Q: What does r2SCAN-D4/SMD//B3LYP-D4 with no outer waters give for the aqueous conversion of [RuO2(H2O)4]²⁺ (octahedral, triplet) to [RuO2(H2O)4]²⁺ (octahedral, singlet) (remark: not checked against measurements)?
A: The standard Gibbs energy change (ΔG°, 25 °C) is 16.1 kJ mol⁻¹.

Q: What does r2SCAN meta-GGA give for a Ga atom (bonded to 4 O; 3.44 Å from the defect) at an O vacancy holding two H (charge +2; as one H on metal and a hydroxyl; the missing O was bonded to 1 In, 1 Ga and 1 Zn; nearest metals Ga at 1.8 Å, In at 2.4 Å, Zn at 2.5 Å, Zn at 3.0 Å and Ga at 3.6 Å) in non-crystalline InGaZnO4 (remark: such values missed their lab check; a learned potential made the glass)?
A: The gallium-71 quadrupolar coupling C_Q is -13.7 MHz and the electric field gradient asymmetry parameter is 0.82.

Task: estimate the rev-vdW-DF2 result for the surface reaction SiClI2(a) → SiClI(a) + I(a) on the Si termination of hexagonal MoSi2(10-11) (remark: the surface itself rearranges).
Answer: TS Si···I distance (bond cleavage) 3.03 Å, rigid-slab imaginary frequency at the first-order saddle point, given as a positive number 113 cm-1, net adsorbate charge at the transition state from Bader analysis -0.42 e and E_ZPE(TS) − E_ZPE(IS) -0.01 eV

Task: estimate the HSE06 hybrid DFT result for free-standing 2H-MoS2 monolayer with W at the S site (remark: not checked against measurements).
Answer: E_f(q = 0) relative to bcc W and α-S 6.44 eV

Q: What does DD-PBE0 give for N_O in amorphous In-Ga-Zn-O (In:Ga:Zn = 10:1:1) (at an O site originally bonded to Ga at 1.84 Å, In at 2.04 Å, In at 2.14 Å, Fermi level at the conduction band minimum, against ½N2 and ½O2) (remark: a learned potential made the glass; not checked against measurements, and a related check on crystals missed; a single hole may be bound too weakly; one site in one model)?
A: The E_form, charge state 0 is 4.71 eV.

Task: estimate the RPBE result for intergranular diffusion of Cu along the Σ9 (221)[1-10] symmetric tilt boundary in fcc Au (remark: the same calculation in r2SCAN missed its lab check).
Answer: Q ∥ [1-10] (incl. any defect formation) 0.64 eV and Q ∥ [11-4] (incl. any defect formation) 0.88 eV

Task: estimate the ωB97M-V/SMD//B3LYP-D4 with no outer waters result for [Ge(C2H5O2)(OH)3]⁰(aq) (tetrahedral, singlet, ligand bound by 1 alcohol O, protonated at alcohol O; ligand, in any protonation state: ethylene glycol).
Answer: Wiberg bond order from Ge to the ligand's alcohol O 0.73, smallest WBI between Ge and coordinated OH⁻ 0.76 and max. WBI(Ge–OH) 0.77

Task: estimate the optB88-vdW//rev-vdW-DF2 result for breakdown of CoH(PF3)4 already adsorbed on Al/Co-terminated CoAl(110) into CoH(PF3)3* and PF3* (remark: the same calculation in rev-vdW-DF2 missed its lab check; only an estimate, as no saddle converged; a reactant or product has no intact minimum; further bonds break past the saddle).
Answer: barrier height from the adsorbed reactant to the transition state 1.19 eV and transition-state energy referenced to the vapor-phase reactant 0.46 eV